Simulation summary

compound	symmetry	case	functional	remark	result
gaseous InH3(NH3)	-	name: amminetrihydridoindium	binary-encounter-Bethe (BEB) theory on G0W0 levels//ωB97X-D3(BJ)	not checked against measurements	electron energy at the ionization cross section maximum 72 eV
α-cristobalite SiO2(101) with 4.9 single silanols per nm²	-	reaction O-V(NEtMe)3* → O-V(NEtMe)(NMeCHMe)* + HNEtMe (hydrogen transfer between ligands; following O-H* + V(NEtMe)4 → O-V(NEtMe)3* + HNEtMe; the grafted V is bonded to one O of the surface), 1.63 nm² cell	ωB97M-V//r²SCAN+rVV10 with a CCSD(T) cluster correction	not checked against measurements	reaction barrier 1.78 eV; reverse activation energy from the adsorbed products 1.10 eV; energetic span of the reaction path, desorption included (largest rise from any state to a later one) 1.78 eV
Ag atom inserted into amorphous Ta$_{2}$O$_{5}$	-	total cell charge +2, mean over cells of the lowest-energy site	DFT-r2SCAN	this method missed its lab check; a learned potential made the glass	d$_{NN}$ of Ag 2.10 Å
AlP	F-43m	Si substituting for P at the Al core of a 30° Shockley partial, Burgers vector 1/6⟨112⟩, line along ⟨110⟩, glide plane (111), core structure: glide set, with its core atoms paired along the line, one defect per 15.5 Å of line	HSE06 on r²SCAN geometries	not checked against measurements	lowest-formation-energy charge state in the dislocation core, E$_{F}$ − E$_{V}$ = 55% of E$_{g}$ 1 e; equilibrium charge state q in the bulk for E$_{F}$ = E$_{VBM}$ + 55% of E$_{g}$ -1 e; (+1/0) transition level above the bulk valence band maximum for the defect in bulk material 0.20 eV; (0/-1) transition level above the bulk valence band maximum for the defect in bulk material 0.69 eV
RuAl	Pm-3m	Ca on Ru's site, rich limits set by the pure elements or spontaneous vacancies, ignoring other compounds	optB86b-vdW on r²SCAN geometries	not checked against measurements	dissolution energy of Ca from bulk Ca (Ru-rich) 2.17 eV; dissolution energy of Ca from bulk Ca (Al-rich) 0.91 eV
Ge(110), each top Ge atom capped by one H, after adsorption of 4.4 H nm⁻²	-	reaction 1/2 H2(g) → H(surface), surface unit cell of 1.36 nm²	r²SCAN+rVV10	this method missed its lab check on metals; a rebuilt layer, which a real surface needn't reach	average reaction energy from zero to this coverage 0.18 eV
Ru(EtCp)2 adsorbed on fluorinated bixbyite Y2O3(111), with 3.1 bridging F per nm²	-	molecularly adsorbed at 0.52 per nm²	ωB97M-V//r²SCAN+rVV10	not checked against measurements	E$_{ad}$ (negative values indicate attraction to the surface) -1.37 eV
3C-SiC	F-43m	Rh on Si's site, 3C polytype, charge 0, spin 1/2, about C3v symmetry, nucleus: C with 4 Si at 1.88 to 1.89 Å, 4.76 Å from the atom with the most spin, mean of 3 alike	r²SCAN on HSE06 geometries	in a test radical the isotropic part was over 25% off the all-electron value	¹³C Fermi contact term a 13.5 MHz; axial component b of the carbon-13 hyperfine tensor (A∥ = a + 2b) 1.57 MHz
rutile TiO2	P42/mnm	Al on Ti's site next to F on O's site, charge -1, spin 1/2, about C1 symmetry, nucleus: Ti with 6 O at 1.92 to 2.00 Å, 3.57 Å from the atom with the most spin, mean of 2 alike	DD-PBE0 on HSE06 geometries	not checked against measurements	⁴⁷Ti quadrupolar coupling constant -13.0 MHz
In-Ga-Zn oxide (amorphous, 2:3:1 metal atomic ratio)	-	O atom (bonded to 3 Ga; 3.82 Å from the defect) at an O vacancy (charge +2; the missing O was bonded to 1 In, 1 Ga and 1 Zn; nearest metals Zn at 2.3 Å, In at 2.4 Å, Ga at 2.6 Å, In at 3.0 Å and In at 3.2 Å)	DFT-r2SCAN	not checked against measurements; a learned potential made the glass; includes a lasting rearrangement of the glass; without the cell's charged background, about 0.2 eV higher per unit of positive charge; with the core hole its sign may differ	initial-state oxygen 1s core-electron binding energy minus its mean value in the film without defects -0.16 eV; defect-induced initial-state shift in the O 1s binding energy of the same atom -0.68 eV
hexagonal CdS	-	vanadium-on-cadmium substitution	r²SCAN+rVV10 with HSE06 band edges	this method missed its lab check	lowest stable net charge 0.00 e
bare Mo(110)	-	band of the antisymmetric C-H stretch of CH3 bonded to three Mo (the lower in wavenumber of 2 such; one mode per cell) at the reacting site after the step NMe2* → NMe* + CH3* (earlier: NMe2 is adsorbed alone), 1.1 nm² cell	r²SCAN+rVV10	not checked against measurements; the product may have lower forms	infrared intensity per cell for polarization perpendicular to the surface 0.0 km/mol